DFT results

## Gd2Sm7Co6 (R-3)
PBE+U results
atomic volume: 23.3 Å³/atom

## TaNb3P4 (C2)
LDA results
atomic volume: 15.3 Å³/atom